With r2SCAN+U shifted to the HSE06 gap, we obtain for Mn2Si4O11 [P-1] an onset of direct absorption at 1 per μm of 3.96 eV, a calculated onset above band gap of 0.14 eV, an onset of direct absorption at 10 per μm of 4.16 eV, a direct absorption at 589 nm of 0.00 per μm and an efficiency of an ideal solar cell 0.5 μm thick by direct absorption of 0.0 %.